compound  symmetry  case  method  smallest nearest-neighbour separation between phosphorus atoms [Å]  shortest P–W distance [Å]  shortest P–Si distance [Å]  smallest nearest-neighbour separation between tungsten atoms [Å]  shortest W–Si distance [Å]  smallest nearest-neighbour separation between silicon atoms [Å]
tungsten silicide  I4/mmm, tetragonal  random substitution of silicon by phosphorus, 18% of Si sites, equivalent to 12.2 per 100 total lattice sites  PBEsol  2.63  2.52  2.57  3.11  2.56  2.55